Simulation summary

Q: What does DFT (LDA) give for W substituting for Ag in AgAlS2 [P3m1] (1 in 9)?
A: The total magnetization of the cell is 2.927 μ_B and the highest spin magnetic moment among all atomic sites is 1.598 μ_B.

Q: What does DFT (LDA) give for Lu replacing In in 3R-AgInO2 (on 1 of 7 sublattice sites) (remark: doubtful: it includes the strain energy of another functional's geometry)?
A: The substitutional energy is -4.6 eV.

Q: What does DFT-r2SCAN give for Cs2PbGe2Te4 [C2/m] (remark: doubtful)?
A: The electron effective mass is 0.26 m_0.

Task: estimate the WC result for a (110)-oriented AlMnRuTi surface [F-43m, no. 216] (d_slab = 8.4 Å) (remark: doubtful: it includes the strain energy of another functional's geometry).
Answer: surface energy σ 2.5 J m-2